Calculated properties

According to BEEF-vdW, a hafnium dopant on a titanium site (3-fold site) in Ti2WC2 in #160 (1/14 substitution) has a substitution energy of 0.16 eV.

According to r2SCAN, a gold dopant on an iridium site (site 3 of 3) in RuIr3 in #12 (1/24 substitution) has a substitution energy of 1.38 eV.

According to r2SCAN, a neutral arsenic interstitial in InGa3N2As2 in #6 (simulation box of 32 atoms) has an electronic DOS in a window of about ±0.4 eV centered on the Fermi energy of 0.145 states/eV per atom.

According to PBEsol, NbNi2 in P63/mmc has an electronic DOS in a window of about ±0.4 eV centered on the Fermi energy of 1.333 states/eV per atom.

At the PBEsol level, Se substituting for In in zinc-blende InP in F-43m (1 in 16) shows a calculated largest E_g near the Fermi energy of 0.754 eV and a calculated HOMO-LUMO gap of 0.000 eV. Experiment gives undoped InP (cubic (-43m), F-43m) a band gap of 1.35 eV.

According to HSE06, LaYCu2S2Te2 in #7 has a mass per unit volume of 6.171 g cm⁻³, an average distance from each atom to its closest neighbor of 2.517 Å, an a of 6.424 Å, a b-axis lattice constant of 7.594 Å, a cell length c of 7.458 Å and a lattice angle β of the conventional cell of 94.22 °.

According to rVV10, LuH2Br in #166 has a lowest Γ-point phonon frequency excluding acoustic modes (imaginary reported as negative) of 44.50 cm⁻¹.

At the HSE06 level, the Al4PAs2Sb (100) surface in #121 (14.4 Å thick layer) shows an average distance from each atom to its closest neighbor of 2.437 Å, a separation of the film's two opposite outermost atomic planes of 12.42 Å and a shortest nearest-neighbor distance of 2.378 Å.